DFT results

amorphous InGaZnO<sub>4</sub> with a low mass density of 5.24 g cm⁻³, O atom (neighbours Zn at 1.82 Å (which has 3 O), Ga at 1.88 Å (4 O), Zn at 1.90 Å (4 O); 2.99 Å from the defect) at an O vacancy (charge 0; the missing O was bonded to 2 Ga and 1 Zn; nearest metals Ga at 1.6 Å, Ga at 1.7 Å, Zn at 2.6 Å, Ga at 3.3 Å and Zn at 3.5 Å), 1 eV line broadening, absolute energy scale set by the measured peak of ZnO
functional: r2SCAN with a full core hole
remark: such values missed their lab check; a learned potential made the glass
O K-edge absorption threshold (taken at a cross-section of 0.25 Mb): 531.47 eV
O K-edge absorption centroid position in the 528–548 eV window: 538.81 eV
energy position of peak 1 of 3 in the O K-edge X-ray absorption near-edge structure: 535.3 eV
photon energy of O K-edge absorption peak 2 of 3: 537.1 eV
energy of the 3rd of 3 absorption maxima at the oxygen K edge: 543.8 eV